First-principles data

compound & space group & functional & result & measured \\
\hline
RbSb₂O₄(PO₄) & C2/c & Boltzmann equation in r²SCAN & coherence fraction κ_C/(κ_P + κ_C) at 300 K from r2SCAN BTE calculations 16.00 %; mean fractional phonon linewidth at T = 300 K from r²SCAN Boltzmann transport calculations 1.40 % & - \\
CdTe & P6₄22 & Boltzmann equation in r²SCAN+rVV10 & coherence fraction κ_C/(κ_P + κ_C) at 300 K from r2SCAN BTE calculations 13.32 %; κ_L anisotropy (max/min) at 300 K from the r²SCAN phonon BTE 1.18; smallest principal value of the lattice thermal conductivity tensor at 300 K from the Boltzmann transport equation with r²SCAN 1.17 W m⁻¹ K⁻¹; mean fractional phonon linewidth at T = 300 K from r²SCAN Boltzmann transport calculations 5.85 %; average lattice thermal conductivity at 300 K from the Boltzmann transport equation with r2SCAN 1.24 W m⁻¹ K⁻¹ & CdTe (zincblende, F-43m): thermal conductivity = 0.06 W/(cm K) \\